Calculated properties

With r2SCAN+D3(BJ)-ATM, we obtain for Ca2Zn4In3Ga (P-4m2) a DOS within ~0.4 eV of EF of 0.339 states/eV per atom.
Calculations on a substitutional Lu impurity at the Y site (15-fold site) in Y5Sn3 (P6_3/mcm) (sublattice concentration 1/20) with PBEsol yield a DOS within ~0.4 eV of EF of 0.691 states/eV per atom.
With r2SCAN, we obtain for CaNi4Si6 (I-42m) a DOS within ~0.4 eV of EF of 0.329 states/eV per atom.
Calculations on a substitutional Rh impurity at the Ti site in CsCl-type TiRu (sublattice concentration 1/16) with rev-vdW-DF2 yield a DOS within ~0.4 eV of EF of 0.469 states/eV per atom.
Calculations on a substitutional W impurity at the Mo site (14-fold site) in Mo5Cr4 (I4/mmm) (20% W doping) with r2SCAN yield a DOS within ~0.4 eV of EF of 0.664 states/eV per atom.
Calculations on a neutral vacant Zn site (site 2 of 4) in Mg3Zn8Ga (Cm) (36-atom supercell) with HSE06 yield a DOS within ~0.4 eV of EF of 0.254 states/eV per atom.
Calculations on TiIrCuAl (F-43m) with HSE12s yield a DOS within ~0.4 eV of EF of 0.560 states/eV per atom.
Calculations on a neutral vacant Cr site in Ti2CrN3 (P-3m1) (48-atom supercell) with PBEsol yield a DOS within ~0.4 eV of EF of 0.417 states/eV per atom, an electron spin polarization in an energy window around EF of 4.45 %, a total spin magnetic moment of the cell of 14.38 μB and a largest local spin magnetic moment μ_spin of 2.033 μB.